DFT results

SiH2Cl2 adsorbed on Mo(111)
functional: rev-vdW-DF2
remark: this method missed its lab check on binding energies; some starts fell apart, so it may be short-lived
Gibbs adsorption energy within the harmonic approximation at 200 °C and 10 Pa: -0.82 eV
Gibbs adsorption energy within the harmonic approximation at 300 °C and 10 Pa: -0.57 eV
Gibbs adsorption energy within the harmonic approximation at 400 °C and 10 Pa: -0.32 eV

HCN adsorbed on tetragonal MoSi2(110) with mixed Mo/Si termination
functional: rev-vdW-DF2
remark: this method missed its lab check on binding energies
Gibbs adsorption energy within the harmonic approximation at 200 °C and 10 Pa: -0.92 eV
Gibbs adsorption energy within the harmonic approximation at 300 °C and 10 Pa: -0.66 eV
Gibbs adsorption energy within the harmonic approximation at 400 °C and 10 Pa: -0.39 eV

cyclo[C(CH(CH3)2)CH2CH2C(CH3)CHCH] adsorbed on Ru(10-11)
functional: optB88-vdW//rev-vdW-DF2
remark: the same calculation in rev-vdW-DF2 missed its lab check on binding energies; some starts fell apart, so it may be short-lived
Gibbs adsorption energy within the harmonic approximation at 200 °C and 10 Pa: -1.42 eV
Gibbs adsorption energy within the harmonic approximation at 300 °C and 10 Pa: -1.12 eV
Gibbs adsorption energy within the harmonic approximation at 400 °C and 10 Pa: -0.81 eV